Computed values

VMn3Sn2C2 [P3m1, trigonal]
functional: r²SCAN
density of states within about 0.2 eV of the Fermi energy: 0.420 states/eV per atom
spin polarisation near the Fermi level: -37.18 %
maximum local spin moment: 3.059 μB

L21 MnCo2Ge, external pressure of 10 GPa
functional: AM05
minimum optical phonon frequency ω_min at the Γ point (imaginary modes negative): 245.9 cm⁻¹

rock salt SrO [Fm-3m, cubic], uniaxial [111] strain of -2.4%
functional: r²SCAN
total energy per atom referenced to zero strain: 4.198 meV atom⁻¹
σ (uniaxial, tension positive): -3.184 GPa

Nb2GaC MAX phase [P63/mmc], -1.5% biaxial strain in the (0001) plane
functional: r²SCAN
length of lattice vector a: 3.091 angstrom
lattice parameter c: 13.75 angstrom
density: 7.813 g/cc
mean nearest-neighbour distance: 2.339 angstrom
smallest first-neighbour distance of carbon: 2.176 angstrom
longest C bond length in the first coordination shell: 2.176 angstrom
observed: unstrained Nb2GaC (P63/mmc): a = 3.13, c = 13.56 Å, density = 7.73 g/cm³